## ZnY2ScC [P4/mmm]
r2SCAN+SOC results
average DOS within approximately ±0.2 eV of the Fermi level: 0.772 states/eV per atom

## FeB-type TiSi, (100) plane strained biaxially by +1.6%, remaining dimensions unchanged
r²SCAN results
min. optical phonon freq. at Γ (imag. as negative): 168.2 cm^-1